Computed values

[PBE+D3] A15 V3Ga: volume per atom = 13 Å³ per atom
[DFT (PBE)] L10 TiAl: isotropic shear modulus = 69.6 GPa, Young's modulus (isotropic average) = 174 GPa, Poisson coefficient ν in the isotropic approximation = 0.247, second-order elastic constant C11 = 201 GPa, second-order elastic constant C12 = 59.0 GPa, second-order elastic constant C13 = 85.0 GPa [experiment: TiAl (γ, P4/mmm): shear modulus 75.7 GPa (298 K), Young's modulus 175 GPa, Poisson's ratio 0.238]
[B3LYP] brownmillerite Ca2Fe2O5: computed min. direct gap = 3.29 eV
[revPBE+D3] orthorhombic ZnSiN2 (Pna21): volume per atom = 10 Å³ per atom